Simulation summary

Task: estimate the r²SCAN result for RuIn3 intermetallic (space group P4_2/mnm, tetragonal) (at 600 K).
Answer: 50% quantile of the κL-weighted phonon frequency distribution 38 1/cm and 90% quantile of the κL-weighted phonon frequency distribution 135 1/cm

Task: estimate the r2SCAN+U result for Sr2Mn(BO3)2 (space group C2/m, monoclinic) (at 600 K).
Answer: 50% quantile of the κL-weighted phonon frequency distribution 70 1/cm and 90% quantile of the κL-weighted phonon frequency distribution 277 1/cm

Task: estimate the r2SCAN+U+rVV10 result for CrBr2 (chromium bromide) (space group C2/m, monoclinic) (at 300 K).
Answer: 50% quantile of the κL-weighted phonon frequency distribution 49 1/cm and 90% quantile of the κL-weighted phonon frequency distribution 104 1/cm

Q: What does r²SCAN give for chalcopyrite CuBSe2 (space group I-42d) (at 600 K)?
A: The 50% quantile of the κL-weighted phonon frequency distribution is 46 1/cm and the 90% quantile of the κL-weighted phonon frequency distribution is 153 1/cm.

Task: estimate the r²SCAN result for L12 FePt3 (space group Pm-3m, cubic) (at 300 K).
Answer: 50% quantile of the κL-weighted phonon frequency distribution 64 1/cm and 90% quantile of the κL-weighted phonon frequency distribution 140 1/cm

Q: What does r2SCAN+rVV10 give for β-HfNI (at 600 K)?
A: The 50% quantile of the κL-weighted phonon frequency distribution is 62 1/cm and the 90% quantile of the κL-weighted phonon frequency distribution is 125 1/cm.

Q: What does r²SCAN give for La3MnAlS7 (lanthanum manganese aluminum sulfide) (space group P6_3, hexagonal) (at 300 K)?
A: The 50% quantile of the κL-weighted phonon frequency distribution is 37 1/cm and the 90% quantile of the κL-weighted phonon frequency distribution is 90 1/cm.

Task: estimate the r2SCAN+rVV10 result for PtS2 (platinum sulfide) (space group R-3m, rhombohedral) (at 600 K).
Answer: 50% quantile of the κL-weighted phonon frequency distribution 93 1/cm and 90% quantile of the κL-weighted phonon frequency distribution 140 1/cm